Simulation summary

clean Si(111)-(2×2) adatom–rest-atom surface, surface Si atom (bonded to 3 Si, and to N of the adsorbate; 1.1 Å below the adsorbate-free surface's top heavy atom) beside intact adsorbed pyridine, surface concentration Γ = 0.65 nm⁻² | PBEsol ΔSCF on r2SCAN+rVV10 geometries (remark: the real surface's full reconstruction is left out) | Si 2p3/2 core ionization energy (relative to the vacuum level of the surface with no adsorbate, calibrated using one experimental peak): 104.89 eV | Si 2p3/2 binding energy shift relative to the substrate peak: 0.66 eV
hydroxylated α-Al2O3(0001), with 15.3 bridging OH per nm², Si atom (in a molecule with no bond to the surface; bonded to 3 O and C) of intact adsorbed SiPh(OMe)3, coverage 0.73 per nm² | PBEsol ΔSCF on r2SCAN+rVV10 geometries (remark: its lab check passed, but had no case like this) | Si 2p3/2 core ionization energy (relative to the vacuum level of the surface with no adsorbate, calibrated using one experimental peak): 106.82 eV
bare Si0.5Ge0.5(100), with buckled dimers (p(2×2)), surface Si atom (bonded to 3 Ge, and to N of the adsorbate; 0.3 Å below the adsorbate-free surface's top heavy atom) beside intact adsorbed SiMe3(NHSiMe3), coverage 0.82 per nm² | PBEsol ΔSCF on r2SCAN+rVV10 geometries (remark: its lab check passed, but had no case like this; one random arrangement of the alloy) | Si 2p3/2 core ionization energy (relative to the vacuum level of the surface with no adsorbate, calibrated using one experimental peak): 105.03 eV | Si 2p3/2 binding energy shift relative to the substrate peak: 0.74 eV
clean monoclinic ZrO₂(1̄11) slab, Si atom (bonded to H and 3 Cl, and to O of the surface) of intact adsorbed SiHCl3, surface concentration Γ = 0.75 nm⁻² | r2SCAN ΔSCF on r2SCAN+rVV10 geometries (remark: its lab check passed, but had no case like this; at best metastable, as a reacted form is lower) | Si 2p3/2 core ionization energy (relative to the vacuum level of the surface with no adsorbate, calibrated using one experimental peak): 108.03 eV